Computed values

- amorphous Si3N4 with surface densities of 4.3 NH2 and 4.3 NH per nm², reaction N-H* + Hf(NMe2)4 → N-Hf(NMe2)3* + HNMe2 (Hf(NMe2)4 = tetrakis(dimethylamido)hafnium), 1.16 nm² cell, gas at 10 Pa: transition-state theory on r²SCAN+rVV10 (remark: this method missed its lab check on sticking probabilities; crowded by its periodic images; its edge-sharing tetrahedra may be unusually reactive; one patch of a glass that a learned potential made; the slab has a lower form) log10 of the reaction probability at 250 °C -2.3
- bare (001) face of TiSi2 in the C54 structure versus a-SiO2 with an areal OH density of 4.1 nm⁻², initial uptake of HfI4 with no inhibitor, precursor at 10 Pa: transition-state theory on r²SCAN+rVV10 (no better than guessing on published processes) (remark: this method missed its lab check on sticking probabilities; first steps on ideal surfaces, not a film's selectivity; one patch of a glass that a learned potential made; the reference surface relaxed to a lower form; the slab has a lower form; this approach missed its lab check on selectivity; uptake on TiSi2(001) may be too high) log10 of the uptake rate on TiSi2(001) over that on SiO2 at 150 °C 0.0, log10 of the uptake rate on TiSi2(001) over that on SiO2 at 250 °C 0.0, log10 of the uptake rate on TiSi2(001) over that on SiO2 at 350 °C 0.0
- amorphous indium gallium zinc oxide with an atomic ratio of In:Ga:Zn = 3:1:1, O atom (bonded to 2 In, 1 Ga and 1 Zn; 2.96 Å from the defect) at an O vacancy holding one H (charge -1; as H on metal; the missing O was bonded to 2 In and 1 Zn; nearest metals Ga at 1.1 Å, Zn at 1.8 Å, Zn at 2.0 Å, In at 3.3 Å and Zn at 3.4 Å): HSE06 on r²SCAN geometries (remark: such values missed their lab check; a learned potential made the glass; it may ionize in a larger cell; metals trap two of the electrons, and in HSE06 such forms are almost never as stable as charge +1) ¹⁷O quadrupole coupling constant (C_Q) -3.16 MHz
- 4H-SiC (P63mc), B on Si's site next to interstitial C, 4H polytype, charge -1, Cs symmetry: HSE06 at r²SCAN's lattice smallest bond length r(B–C) at the defect centre 1.484 angstrom
- disordered RuO2 on Ru(0001) with an OH density of 3.8 nm⁻² (ruthenium native-oxide model), reaction OH* + H2 → H* + H2O, 1.57 nm² cell, gas at 10 Pa: transition-state theory on r²SCAN+rVV10 (remark: this method missed its lab check on barriers; one patch of a glass that a learned potential made) Arrhenius parameter Ea for the rate constant from the adsorbed state at 250 °C 0.52 eV, log10 A (s⁻¹), reaction from the adsorbed state, 250 °C 12.2, decadic logarithm of the rate coefficient in s⁻¹ for reaction out of the adsorbed state at 250 °C 7.2, log kb (base 10, backward reaction, s⁻¹) at 250 °C 2.7, log10 of the reaction probability at 250 °C -6.2
- clean (110) surface of NiAl, W atom (bonded to 5 Cl, and to Ni of the surface) of intact adsorbed WCl5, coverage 1.08 per nm²: r²SCAN+rVV10 shortest W-Cl bond distance 2.35 angstrom, maximum bond distance r_max(W–Cl) 2.46 angstrom, adsorbate–surface W–Ni bond length 2.43 angstrom, z − z(top heavy atom of the adsorbate-free surface) 2.2 angstrom
- α-Al2O3, complex of substitutional nitrogen on the oxygen site and substitutional carbon on the aluminum site (N_O–C_Al), charge 0, C1 symmetry, local vibrational mode: the highest of 3, shared by the defect's C and N: PBEsol at r²SCAN's lattice (remark: its lab check passed, but had no case like this) harmonic vibrational frequency 1498 cm-1
- RuTi (Pm-3m), substitutional copper on the ruthenium site (Cu_Ru): PBEsol on r²SCAN geometries (remark: not checked against measurements) solution energy of Cu relative to bulk Cu and bulk Ru 1.60 eV
- α-Ga2O3 (R-3c), C on Ga's site, charge +1, C relaxed off the site, no free-carrier scattering, 1e20 defects/cm³, averaged over directions: r²SCAN + T-matrix and Boltzmann transport (remark: this method missed its lab check on dopants that give free carriers; the defect's scattering is probably a little low) κL at 200 K 19.9 W/m·K, κL at 400 K 10.0 W/m·K, κL at 600 K 6.84 W/m·K
- wurtzite AlN with Sc on 25% of the cation sites, with the dopants filling whole columns along c, stress-free, Al36Sc12N48 cell: r²SCAN (remark: the same calculation in r2SCAN+rVV10 missed its lab check) ordinary component of the high-frequency dielectric tensor, E ⊥ c 4.79, electronic dielectric constant along [0001] 4.97
- HfN (Fm-3m), Si migration by the vacancy mechanism, on Hf's site, paired with a vacancy of Hf, rich limits set by the pure elements or spontaneous vacancies, ignoring other compounds: optB86b-vdW on r²SCAN geometries (remark: the same calculation in r2SCAN missed its lab check; diffusion in real samples may be far faster) activation energy of diffusion with equilibrium vacancies, Hf-rich 5.58 eV, activation energy of diffusion with equilibrium vacancies, N-rich 3.92 eV
- monoclinic Hf0.5Zr0.5O2, space group P21/c, doped with gadolinium (6.25% of cation sites) and containing 1.56% compensating oxygen vacancies, stress-free, one quasi-random Hf15Zr15Gd2O63 cell: r²SCAN+rVV10 (remark: not checked against measurements) average high-frequency dielectric constant ε∞ 4.65
- gas-phase dissociative ionization e⁻ + SiMe3(NMe2) → SiMe3⁺ + NMe2 + 2 e⁻: r²SCAN-D4//ωB97X-D3(BJ) (remark: not checked against measurements) thermochemical threshold at 0 K 9.99 eV
- Ru(C5H7O2)3 at the bare Co(0001) surface, coverage 0.68 per nm², intact: vdW-DF2 d_min(C_ads-Co_surf) 2.13 angstrom
- gas-phase reaction SnCl3(OEt) → SnCl3 + OEt: ωB97M-V//PBE0-D3(BJ) (remark: not checked against measurements) bond dissociation enthalpy, ΔH_298 298.0 kJ/mol, reaction free energy at 298 K and 1 bar 243 kJ/mol, reaction free energy at 500 K and 1 bar 203 kJ/mol, reaction free energy at 700 K and 1 bar 164 kJ/mol
- the gas-phase ligand exchange NbCl5 + SiH2Cl2 → NbHCl4 + SiHCl3: transition-state theory with Eckart tunneling on ωB97M-V//ωB97X-D3(BJ) (remark: not checked against measurements) log10 of the high-pressure-limit rate constant (cm³ molecule⁻¹ s⁻¹) at 100 °C -24.3, log10 of the high-pressure-limit rate constant (cm³ molecule⁻¹ s⁻¹) at 200 °C -22.3, log10 of the high-pressure-limit rate constant (cm³ molecule⁻¹ s⁻¹) at 300 °C -21.0, log10 of the high-pressure-limit rate constant (cm³ molecule⁻¹ s⁻¹) at 400 °C -20.1
- TaSi2 (P6_222), free-standing [2-1-10] NW (diameter 0.48 nm), 6 atoms per repeat, as Ta2Si4, 300 K, current along the wire: PBEsol on rescaled r²SCAN geometries (remark: not checked against measurements; partly reconstructed from the ideal cut) ballistic conductance at -0.2 eV relative to the Fermi level 0.999 G₀, ballistic conductance at -0.1 eV relative to the Fermi level 0.982 G₀, ballistic conductance at +0.1 eV relative to the Fermi level 2.45 G₀, ballistic conductance at +0.2 eV relative to the Fermi level 2.99 G₀
- reaction BBr3(g) + SiH4(g) → BBr2SiH3(g) + HBr(g): ωB97X-D3(BJ) ΔSr(T = 298 K, P = 1 bar) 35.4 J/(mol K), ZPE correction to ΔH_rxn -2.9 kJ/mol
- Cu (Fm-3m), titanium diffusing by the vacancy mechanism, on Cu's site, paired with a vacancy of Cu: r²SCAN Bader charge of Ti in the lowest-energy configuration 1.41 e, μ(Ti) in the lowest-energy state 0.0 μ_B, ground-state relaxation volume 1.3 Å^3, shortest Ti-Cu distance in the lowest-energy state 2.56 angstrom
- CaF2-type CoSi2, helium hopping between interstitial positions, path: the lowest for long-range travel: PBEsol (remark: not checked against measurements) migration energy 3.17 eV, migration volume (positive if pressure raises the barrier) 7.3 Å^3, biaxial strain sensitivity of the activation energy for migration, (001) plane, tension positive, signed minimum over orientations -92 meV/%, dE_m/dε for in-plane biaxial strain, (001) plane (ε > 0 in tension, max. over orientations) -58 meV/%, lower limit over orientations of the slope of hopping barrier versus tensile strain, uniaxial loading along [100] -29 meV/%, highest change in migration barrier per unit tensile strain over all orientations, uniaxial stress along [100] -7 meV/%
- OH-terminated amorphous InGaZnO4 (6.9 OH nm⁻²), reaction SiMe3(NMe2) → SiMe3* + NMe2* (SiMe3(NMe2) = (dimethylamino)trimethylsilane), 1.16 nm² cell, gas at 10 Pa: transition-state theory on optB88-vdW//r²SCAN+rVV10 (remark: r2SCAN+rVV10 missed its lab check on sticking probabilities; a lower path may exist; one patch of a glass that a learned potential made; the slab has a lower form; with estimated vibrations) decadic logarithm of the rate coefficient in s⁻¹ for reaction out of the adsorbed state at 250 °C 2.7
- a-InZnO (In:Zn = 1:5), O atom (bonded to 1 In and 3 Zn; 3.53 Å from the defect) at interstitial H (charge -1; as H on metal; nearest metals Zn at 1.7 Å, Zn at 1.9 Å, Zn at 2.3 Å, Zn at 2.6 Å and Zn at 3.1 Å): r²SCAN (remark: such values missed their lab check; a learned potential made the glass; usually not the lowest form at this charge) ¹⁷O quadrupole coupling constant (C_Q) -1.96 MHz, EFG tensor asymmetry 0.74
- monoclinic HfO2, complex of substitutional zirconium on the hafnium site and substitutional carbon on the oxygen site (Zr_Hf–C_O), charge +4, at a 3-fold site of O, C1 symmetry, local vibrational mode: the 3rd highest of 3: r²SCAN (remark: its lab check passed, but had no case like this; may lie within the host's longitudinal optical band) ¹²C→¹³C isotope shift of the harmonic frequency for the defect's C atom -4.4 cm-1
- rutile TiO2 with 1 Ca for Ti and 2 interstitial H in 8 formula units, lowest arrangement found, stress-free, space group Cm: PBEsol (remark: not checked against measurements) calculated electronic band gap 2.35 eV